Crystal, Symmetry, Case, Theory, Remark, Electron effective mass m* [m0], measured
Ba2 O6 Pb1 Zr1, Fm-3m, -, DFT (PBE), -, 0.37, -
Al1 Ga2 N4 Y1, I-4m2, -, r2SCAN meta-GGA, -, 0.28, -
elpasolite dicesium sodium yttrium hexachloride, -, under an applied pressure of 1 GPa, DFT-LDA, -, 1.35, -
As1 O10 P1 Sb2, C2, -1.5% uniaxial strain parallel to [001], revPBE+D3(BJ), -, 0.56, -
As1 Ca2 Rb1 Se1, I-4m2, -, r2SCAN+D3(BJ), -, 0.30, -
ordered GaP0.5As0.5, Pmn21, -, DFT-LDA, doubtful, 0.07, -
carborundum, P3m1, under an applied pressure of 4.5 GPa, DFT (PBE), -, 0.35, "SiC (alpha, wurtzite, P63mc) at ambient pressure: electron mass = 0.6 m_e (300 K)"
Ge3 Hf1 O8, P2/m, -, DFT (PBEsol), -, 0.27, -
Br2 O1 Sr2, Cmmm, cell parameters taken from Sr2OCl2, DFT (PBEsol), -, 0.53, -
Hg1 Mg2 Te3, P3m1, -, PBE+D4, -, 0.07, -
ordered Hf0.25Zr0.75O2, P-42m, -, DFT (PBEsol), -, 0.78, -
ordered Cd0.5Zn0.5Te, P3m1, -, DFT (PBEsol), -, 0.07, -
ordered Sc0.5Ga0.25Al0.25N, Pmm2, -, DFT (PBEsol), -, 0.80, -
LiBS2, R3m, -, mBJ, doubtful, 0.51, -
N11 Na3 V6, P4bm, "+3.6% biaxial strain parallel to (100), zero out-of-plane strain", DFT (PBEsol), -, 1.42, -
Al3 B1 In2 N6, P3m1, -, optB88-vdW, doubtful: the gap is so narrow that the bands may be inverted, 0.21, -
pyrargyrite (silver orthothioantimonite), -, "+2.4% biaxial strain parallel to (0001), zero out-of-plane strain", DFT-LDA, -, 0.43, -
Hf1 Pt1 S4, P2/m, -, DFT-LDA, -, 0.43, -
Mg2SnSiO6, R3, -, r2SCAN+D3(BJ), -, 0.41, -
LiNbO2, P63/mmc, at 1.5 GPa, r2SCAN meta-GGA, -, 1.65, -
GeSi7, Amm2, +0.5% biaxial strain in the (100) plane, DFT (PBEsol), -, 0.31, -
I2 K2 Na2 O1, I4/mmm, -, DFT (PBEsol), -, 0.31, -
Y2GeSiO7, Cm, -, vdW-DF-cx, -, 0.48, -
paraelectric antimony sulphoiodide, -, +1.2% uniaxial strain parallel to [010], DFT-LDA, -, 0.29, -